Computed values

Sr$_{2}$Sc$_{2}$Si$_{2}$PN$_{5}$ (space group P1) by r²SCAN+SOC -> theoretical minimum direct band gap 2.754 eV
PbHg$_{2}$Zn$_{2}$Se$_{5}$ (space group I$\bar{4}$m2) by PBEsol -> volume per atom 27.7 Å^3/atom
TaIrAl (space group P-62m) by SevenNet-0 (machine-learned potential) -> min. optical phonon freq. at Γ (imag. as negative) 54.52 cm^-1
HfTiMoNi (space group P4mm), lattice fixed to that of HfTiMoPd by r2SCAN -> in-plane ρ$_{0}$ × λ (⊥ c) 8.888 10⁻¹⁶ Ω m², c-axis resistivity–mean free path product 16.57 10⁻¹⁶ Ω m²
MoS$_{3}$ (space group P6$_{3}$) by LC-ωPBE -> volume per atom 21.0 Å^3/atom
BaWSe$_{4}$ (space group I4$_{1}$/amd), -1% (001) biaxial strain by AM05 -> theoretical E$_{gap}$ 0.99 eV
BiGaSb2S6 (space group R3m) by r²SCAN+D3(BJ)-ATM -> theoretical minimum direct band gap 0.815 eV
LaGaF$_{6}$ (space group R$\bar{3}$), lattice fixed to that of LaRhF$_{6}$ by r2SCAN (remark: doubtful: it relaxed to a cell whose proportions differ from the given one's by over 8%) -> static relative permittivity 8.3
Co$_{9}$Al$_{2}$Ga (space group Immm) by r2SCAN -> volume per atom 11.4 Å^3/atom
InAg$_{2}$Bi (space group Pm), P = 8 GPa by AM05 -> theoretical E$_{gap}$ 0.00 eV
PdB (space group I4$_{1}$/amd) by HSE06 -> density of states within about 0.2 eV of the Fermi energy 0.116 states/eV per atom
Cd$_{3}$ZnS$_{3}$Se (space group P3m1) by PBEsol -> E$_{form}$ -0.64 eV atom⁻¹